At the DFT-PBE level, the (001) surface of face-centered cubic copper (7.3 Å film) shows a density of states within about 0.2 eV of the Fermi level of 0.314 states/eV per atom. According to PET-OMAD-S (machine-learned potential), I replacing S (I_S) (4-fold site) in Cu4 K1 S3 (space group P4/mmm) (1 in 12) has a substitution energy of 0.08 eV. According to PET-OMat-S (machine-learned potential), Mo3 Ru1 Si4 (space group P-6m2) has an elastic constant C44 of 164.7 GPa, a highest zone-centre vibration of the computed cell of 417.1 cm⁻¹, an energy of mixing from RuSi and MoSi in the P-6m2 structure of -29.14 meV/atom, a Poisson's ratio (Hill average) of 0.298, a longitudinal speed of sound in a polycrystal of 6.796 km/s and a transverse speed of sound in a polycrystal of 3.646 km/s. At the DFT-PBEsol level, the (110) surface of Al1 Co1 Cu1 (space group F-43m) (9.7 Å film) (remark: doubtful) shows a distance between the film's outermost nuclei of 8.569 Å. At the HSEsol level, a sheet of Pt2S3Te (remark: doubtful) shows an ionization energy of 5.43 eV. At the MACE-MPA-0 (machine-learned potential) level, Cd2 Mg2 Se1 Te3 (space group C2) shows a bulk modulus of 35 GPa. According to DFT-PBEsol, Al1 In1 O3 (space group R32) has a density of 5.951 g/cm³, a mean distance to the nearest neighbour of 1.973 Å, a lattice constant a of 5.192 Å, a lattice constant c of 13.61 Å and a mean distance from Al to its 6 nearest neighbours of 1.954 Å. According to DFT-PBEsol, Al4 Ni1 Zn1 (space group I422) has an energy of formation of -0.23 eV/atom. At the DFT-PBE level, the (010) surface of MnP-type palladium monosilicide (5.2 Å film) shows a surface energy of 1.24 J/m2. At the HSE06@PBE level, the (11-20) surface of NaBiSSe (space group R3m) (6.1 Å film) shows a computed smallest direct gap of 1.282 eV. At the DFT-PBE level, the (11-20) surface of Al2 Ga2 In1 Sb5 (space group R3m) (4.5 Å film) shows an electron affinity of 3.79 eV. At the DFT-r2SCAN level, the (100) surface of Ir1 Sb1 Te1 (space group Pca2_1) (6.4 Å film) shows an electron affinity of 4.44 eV. At the PET-OMat-S (machine-learned potential) level, the (001) surface of pyrite-type platinum diphosphide (space group Pa-3) (5.7 Å film) shows a surface energy of 1.12 J/m2. Experimentally, bulk GeO2 (hexagonal, quartz type, P3121) has a band gap of 6.6 eV. At the PBE+D3 level, the (0001) surface of α-quartz GeO2 (space group P3221) (5.7 Å film) shows a computed smallest direct gap of 1.941 eV. At the DFT-PBE level, TiMo2Si6 (space group C222) shows a density of states within about 0.2 eV of the Fermi level of 0.382 states/eV per atom. At the DFT-PBE level, a neutral Te vacancy in PdTeSe (space group P3m1) (27-atom cell, from the pure elements) (remark: doubtful: it includes the strain energy of another functional's geometry) shows a defect formation energy of 1.22 eV. At the DFT-r2SCAN level, Ba1 O6 Sb1 Sr1 V1 (space group Pm) shows a density of states within about 0.4 eV of the Fermi level of 0.123 states/eV per atom, a spin polarisation near the Fermi level of 65.61 % and a largest spin moment on one atom of 0.677 μB. At the RPBE level, monoclinic sodium hydroxide (space group P2_1/m) (remark: doubtful: it relaxed to a cell whose proportions differ from the given one's by over 8%) shows a computed smallest direct gap of 2.851 eV. According to DFT-PBE, the (100) surface of Br4 F2 Mg3 (space group I4/mmm) (7.8 Å film) has a surface energy of 0.07 J/m2. According to PET-OMat-S (machine-learned potential), Pd1 Pt1 Si2 (space group P2_1/m) (remark: without LO-TO splitting) has a top optical phonon of 386 cm-1. According to SCAN, Al6As2PSb3 (space group Cm) has a mean electron mass of 0.14 m_e. At the TPSS level, the (010) surface of Ge2BiSbTe5 (space group Cm) (12.3 Å film) shows an ionization energy of 4.71 eV. According to DFT-r2SCAN, As replacing Se (As_Se) in Mg2 S1 Se1 (space group P-4m2) (1 in 8) has a lattice constant a of 4.078 Å, a lattice constant c of 5.872 Å, a mean distance from the doped site to its 4 nearest neighbours of 2.591 Å and a change in volume per atom of 0.404 %. According to DFT-PBEsol, the (11-20) surface of rhombohedral aluminum carbide (8.3 Å film) has an electron affinity of 3.86 eV.